DFT results

trigonal Ti₂TaSiC₄ (P3m1), -1.6% uniaxial strain along [0001] | HSE06 | V/N: 12.5 Å^3/atom
orthorhombic CuPd₄La (Cmmm) | r2SCAN | density of states N(E) averaged over approximately EF ± 0.2 eV: 0.422 states/eV per atom | Drude plasma energy ħω_p averaged over directions: 3.729 eV | bulk resistivity × MFP, directional mean: 18.60 10⁻¹⁶ Ω m²
tetragonal AgCdZr₄ (P4/mmm) | MACE-MPA-0 (machine-learned potential) | lowest zone-center optical phonon frequency (negative if imaginary): 59.83 1/cm
tetragonal ZnRh₂TiLa (I4̄m2) | SevenNet-l3i5 (machine-learned potential) | ΔHf: -0.70 eV/atom
rhombohedral Ti₂HfS₆ (R3̄) | optB88-vdW | lowest zone-center optical phonon frequency (negative if imaginary): 47.25 1/cm
monoclinic ThMgIBr₅ (Cm) | r²SCAN+D3(BJ) | average distance between I and its 2 nearest neighbours: 3.003 Å | average distance between Br and its 2 nearest neighbours: 2.774 Å
CsRb3K2As2 (P3m1) | rev-vdW-DF2 | density of states N(E) averaged over approximately EF ± 0.2 eV: 0.680 states/eV per atom
trigonal TiZrSe₂Te₂ (P3m1), +1% uniaxial strain along [11-20] | rVV10 | V/N: 27.3 Å^3/atom
Mg2CdZn3Se6 (P3m1) | HSE06 | ΔHf: -0.83 eV/atom
tetragonal Zn₂Cd₃SeTe₄ (I4̄m2) | r²SCAN+rVV10 | ΔHf: -0.54 eV/atom
cubic InAgAuMg (F4̄3m), on the lattice of MgIrAgIn | r2SCAN | λe-ph: 0.293 | average distance an electron travels between collisions at 300 K: 24.45 nm
trigonal Na₂TeI₆ (P3̄1m), on the lattice of Ag2TeI6 | optB88-vdW | calculated lowest direct band-gap energy E_dir: 1.380 eV
PtMnSe4 (P2/m) | r²SCAN+rVV10+SOC (remark: not the ground state) | net magnetic moment μ: 0.51 μB per atom
monoclinic CdNaClBr₂ (P2₁/m) | PBEsol | lowest zone-center optical phonon frequency (negative if imaginary): 39.48 1/cm | ⟨ε∞⟩: 3.416 | directionally averaged long-wavelength refractive index: 1.848
orthorhombic BiTi₂As₃ (Fmm2) | HSE06 | density of states N(E) averaged over approximately EF ± 0.4 eV: 0.180 states/eV per atom
rhombohedral SnPd₂Ba (R3̄m) | PBEsol | elastic stiffness c13: 28.49 GPa | elastic stiffness c33: 77.35 GPa | elastic stiffness c44: 13.61 GPa | νH: 0.322 | aggregate compressional wave velocity VP: 3.440 km s⁻¹ | aggregate shear-wave velocity VS: 1.764 km s⁻¹